DFT results

Task: estimate the DFT (PBEsol) result for chromium-site vanadium in TiCr2Pt9 (space group No. 123) (sublattice concentration 1/8).
Answer: DOS near EF (about ±0.4 eV) 0.848 states/eV per atom, spin polarization around the Fermi energy 52.15 %, M_tot per cell 20.64 μB and maximum local spin moment 2.930 μB

Task: estimate the DFT (PBEsol) result for neutral V_Zn in Ti3ZnC2 (space group No. 194) (simulation box of 48 atoms).
Answer: DOS near EF (about ±0.4 eV) 0.523 states/eV per atom

Task: estimate the HISS result for Cd_Ga (9-fold site) in YPd6Ga4 (space group No. 187) (sublattice concentration 1/12).
Answer: DOS near EF (about ±0.4 eV) 0.314 states/eV per atom

Q: What does HSE06 hybrid DFT give for Si_Al (site 1 of 4) in Ag5Cu2Al7 (space group No. 187) (3.57% Si substitution) (remark: doubtful: differences from other cells or methods may come from unequal k-meshes, smearings or other settings)?
A: The DOS near EF (about ±0.4 eV) is 0.213 states/eV per atom.

Task: estimate the vdW-DF2 result for Cd_Ca in CaMgY2Au4 (space group No. 166) (sublattice concentration 1/4).
Answer: DOS near EF (about ±0.4 eV) 0.566 states/eV per atom

Q: What does WC give for neutral V_Pt in SrPt2ZnIn (space group No. 119) (simulation box of 25 atoms)?
A: The DOS near EF (about ±0.4 eV) is 0.441 states/eV per atom.

Q: What does HSE06 hybrid DFT give for Sr_Nb in D022 NbPd3 (space group No. 139) (sublattice concentration 1/9)?
A: The DOS near EF (about ±0.4 eV) is 0.328 states/eV per atom.

Task: estimate the BLYP result for Ta_Sr in SrYZn2Ga2 (space group No. 12) (sublattice concentration 1/4).
Answer: DOS near EF (about ±0.4 eV) 0.374 states/eV per atom

Task: estimate the r2SCAN meta-GGA result for a neutral Ga vacancy (5-fold site) in Sr2Pt4Ga3As (space group C222) (30-atom cell).
Answer: DOS near EF (about ±0.4 eV) 0.335 states/eV per atom

Task: estimate the r2SCAN meta-GGA result for Hf2Co2Pt2ZnAl (space group No. 115).
Answer: DOS near EF (about ±0.4 eV) 0.253 states/eV per atom, spin polarization around the Fermi energy 82.92 % and maximum local spin moment 1.577 μB

Q: What does r2SCAN meta-GGA give for neutral V_In in Ca3InO (space group No. 221) (simulation box of 35 atoms)?
A: The DOS near EF (about ±0.4 eV) is 0.426 states/eV per atom.

Q: What does PBEsol+D3(BJ) give for neutral V_Ge (next to 3 Ge and 1 Sn) in SnSiGe2 (space group No. 156) (simulation box of 32 atoms)?
A: The DOS near EF (about ±0.4 eV) is 0.221 states/eV per atom.

Task: estimate the r2SCAN meta-GGA result for ScCr2Pd9 (space group No. 123) (remark: not the ground state).
Answer: DOS near EF (about ±0.4 eV) 1.002 states/eV per atom, spin polarization around the Fermi energy 35.67 % and maximum local spin moment 3.454 μB

Task: estimate the AM05 result for Zr_Cr in AlB2-type chromium diboride (space group No. 191) (sublattice concentration 1/8).
Answer: DOS near EF (about ±0.4 eV) 0.639 states/eV per atom, spin polarization around the Fermi energy 37.01 %, M_tot per cell 8.837 μB and maximum local spin moment 1.362 μB

Task: estimate the HSE06+D3(BJ) result for neutral V_Se (site 3 of 3) in HfTaSe3Te (space group No. 156) (simulation box of 24 atoms).
Answer: DOS near EF (about ±0.4 eV) 0.298 states/eV per atom

Q: What does DFT (PBEsol) give for neutral V_In in AgZnIn (space group No. 156) (simulation box of 27 atoms) (remark: doubtful)?
A: The DOS near EF (about ±0.4 eV) is 0.330 states/eV per atom.